| compound | space group | system | functional | calculated energy gap [eV] | measured |
|---|---|---|---|---|---|
| Nb2IrPd | - | (110) film, about 8 Å thick, with Ta for the outermost Nb | HSE06 | 0.00 | - |
| beta-PbO2 | P42/mnm | (110) surface, 3.5 Å film | HSE06 | 0.00 | bulk PbO2 (β, P42/mnm): optical gap 1.7 eV |